First-principles data

r2SCAN meta-GGA run on GaInTe₂, 2D slab finished: ionization energy = 5.6 eV
r2SCAN meta-GGA run on Mn₂AsPS₆, 2D slab, +3% biaxial strain in its plane (remark: doubtful) finished: ionization energy = 5.9 eV
MS2 run on SnO, sheet finished: ionization energy = 5.8 eV
HSEsol run on GeS, 2D slab, +2.4% uniaxial strain in its plane, at right angles to a shortest lattice vector finished: ionization energy = 5.0 eV
HSE06 hybrid DFT run on WS₂, 2D slab, +0.5% uniaxial strain along a shortest lattice vector finished: ionization energy = 6.1 eV
r²SCAN+SOC run on GeSb₂Se₂Te₂, 2D slab (remark: doubtful) finished: ionization energy = 6.0 eV
DFT-LDA run on MoSe2, sheet finished: ionization energy = 5.6 eV
r2SCAN meta-GGA run on BiSb₃Te₆, 2D slab finished: ionization energy = 5.2 eV
HSE06@PBE run on CdI₂, 2D slab, +1% biaxial strain in its plane finished: ionization energy = 6.9 eV
r2SCAN meta-GGA run on MoSSe, 2D slab, +2% biaxial strain in its plane finished: ionization energy = 5.7 eV
r²SCAN+D4 run on Sb₂Se₂Te, 2D slab, +2.25% uniaxial strain in its plane, at right angles to a shortest lattice vector, other dimensions held finished: ionization energy = 5.7 eV
PBEsol+SOC run on NbGaS₂Se₂, 2D slab (remark: doubtful) finished: ionization energy = 5.5 eV